## LaTiSbO₆ (112̄0) surface (P312), outermost layer 2 O, subsurface O, from the bulk band edges
HSE06 hybrid DFT results
electron affinity: 3.60 eV

## Zr₃.₇₅Y₁.₂₅Si₃ (P6₃/mcm), statistically disordered mixed crystal
r2SCAN meta-GGA results
energy of formation: -0.79 eV per atom

## CdGeAs₁.₇₉₂P₀.₂₀₈ (I4̄2d), statistically disordered mixed crystal
r2SCAN+rVV10 results
mixing energy: 1.5 meV/atom
interaction parameter: 0.033 eV per shared site
density: 5.49 g/cm³
volume above Vegard's law: 0.0 %

## AgZn2InTe4 (I-42m), Mg on In's site
HSE06 hybrid DFT results
transition level above valence band (0/-1): 0.05 eV
transition level below conduction band (0/-1): 1.48 eV